C2NP (P2221) | PBEsol | density of states within about 0.2 eV of the Fermi level: 0.064 states/eV per atom
CoFeMnNi (P2/m) | PBE | lattice constant a: 4.360 Å | lattice constant b: 2.473 Å | lattice constant c: 4.362 Å | density: 8.581 g/cm³ | mean distance to the nearest neighbour: 2.473 Å | β of the conventional cell: 110.0 °
Si5Ge3 (P-43m), at 2 GPa | LAK | volume: 21.2 Å³ per atom
CrTeO6 (P4mm), at 20 GPa | PBEsol | change in volume: -9.674 %